hybrid DFT (HSE06) run on Ni4CuIn (space group F-43m, No. 216), neutral O interstitial defect, 24-atom supercell (remark: not the ground state; doubtful) finished: N(E) within ~0.4 eV of EF = 0.536 states/eV per atom
hybrid DFT (HSE06) run on Mg2Rh2Zn (space group P4/mbm), (100) surface, 12.9 Å film (remark: doubtful) finished: N(E) within ~0.2 eV of EF = 0.192 states/eV per atom
DFT (PBEsol) run on NaMoO2 (space group P-1), V substituting for Mo (site 2 of 2), 1 in 8 finished: N(E) within ~0.4 eV of EF = 0.208 states/eV per atom
DFT (r2SCAN) run on Y3Ir2Pd (space group C2/m, No. 12), substitutional Pt on the Pd site, 1 in every 4 substituted finished: lattice constant a = 4.921 angstrom, unit cell dimension b = 14.76 angstrom, c-axis length = 3.363 angstrom, mean dopant-site bond length (CN = 14) = 3.185 angstrom, relative change in mean atomic volume = -0.080 %
HSE06+D3 run on Hf4ZrTiS2Se10 (space group P1, No. 1) finished: computed band gap = 0.91 eV
DFT (r2SCAN) run on L12 AuCu3(311) surface, slab thickness = 6.7 Å finished: γ_surf = 1.59 J/m2
hybrid DFT (HSE06) run on stannite-type Cu2HgGeS4 finished: computed largest energy gap near the Fermi level = 1.121 eV, computed gap between the highest occupied and lowest unoccupied levels = 1.121 eV; vs experimental value: Cu2HgGeS4 (high-temperature orthorhombic, Pmn21): band gap 1.6 eV
DFT (r2SCAN) run on Sc3InAl2N6 (space group P2/m, No. 10), neutral vacancy on the Al sublattice, 24-atom supercell (remark: doubtful: the cell, or its vacuum, may be too small for this result) finished: net spin magnetisation per cell = 0.999 μ_B, largest local spin magnetic moment μ_spin = 0.259 μ_B
mBEEF run on ordered In0.125Ga0.875Sb (space group Cm, No. 8), substitutional Bi on the Sb site (site 8 of 8), 1 in every 24 substituted (remark: doubtful: it includes the strain energy of another functional's geometry) finished: substitution energy = 0.40 eV
SCAN run on BaCaCoWO6 (space group F-43m) finished: N(E) within ~0.4 eV of EF = 0.317 states/eV per atom, spin polarisation of the electronic states near the Fermi level = -99.43 %, largest local spin magnetic moment μ_spin = 2.662 μ_B
hybrid DFT (HSE06) run on Ga2GeS(110) surface (space group I-42d, No. 122), slab thickness = 15.8 Å finished: computed Eg^dir = 1.687 eV
DFT (r2SCAN) run on La4SnPbGe4 (space group P4/m, No. 83) finished: N(E) within ~0.4 eV of EF = 0.438 states/eV per atom, enthalpy of mixing ΔH_mix from the P4/mbm end members La2SnGe2 and La2PbGe2 = 0.884 meV per atom
DFT (PBEsol) run on Li2HgHF6 (space group C2/m, No. 12), neutral vacancy on the F sublattice (next to 1 Hg and 2 Li), 30-atom host supercell, chemical potentials taken from the elemental phases finished: formation energy = 1.04 eV
DFT (r2SCAN) run on Sc6CN2 (space group C2/m, No. 12) finished: minimum interatomic distance = 2.209 angstrom
optB88-vdW run on Zr2NbCN2 (space group P-3m1), (10-10) surface, 11.1 Å film (remark: doubtful: it includes the strain energy of another functional's geometry) finished: γ_surf = 2.68 J/m2
DFT (r2SCAN) run on Ge-III(100) surface, 5.9 Å layer with hydrogen surface passivation finished: conduction band minimum below the vacuum level = 3.71 eV